DFT results

| Formula | Space group | Theory | Remark | Mixing energy relative to Ru and Fe in the Fm-3m structure [meV atom⁻¹] |
|---|---|---|---|---|
| Fe3Ru | Pm-3m | r²SCAN | doubtful: it includes the strain energy of another functional's geometry | 36.81 |
| FeRu3 | Pm-3m | GGA-PBEsol | doubtful | 33.69 |